First-principles data

Formula & Symmetry & Theory & Result \\
\hline
BaMg$_{4}$Pd & Pmma & r²SCAN & unscreened Drude plasma energy 4.08 eV; minimum unscreened plasma energy over polarizations 2.95 eV; lowest plasmon excitation energy 8.96 eV; plasmonic quality factor −ε$_{1}$/ε$_{2}$ at 633 nm 0.76; fraction of incident sunlight absorbed by an opaque specimen 30 %; visible light transmission (VLT) through a 10 nm film 34 % \\
EuSb₂O₄Cl & P4/mmm & r²SCAN & number of electrons in occupied 5p states per Sb atom 1.5; band center ε_5p − E$_{VBM}$ of occupied Sb states -4.14 eV; number of electrons in occupied 2p states per O atom 4.9; band center ε_2p − E$_{VBM}$ of occupied O states -3.44 eV; number of electrons in occupied 3p states per Cl atom 5.6; band center ε_3p − E$_{VBM}$ of occupied Cl states -2.08 eV \\